Computed values

HSE06 + SOC run on ZnC4N2H4I2 (space group P21/m), holes finished: absolute Seebeck coefficient S(T = 600 K) at doping level N = 1e+18 cm⁻³ = 744 μV/K, absolute Seebeck coefficient S(T = 600 K) at doping level N = 1e+19 cm⁻³ = 545 μV/K, absolute Seebeck coefficient S(T = 600 K) at doping level N = 1e+20 cm⁻³ = 346 μV/K, absolute Seebeck coefficient S(T = 600 K) at doping level N = 1e+21 cm⁻³ = 147 μV/K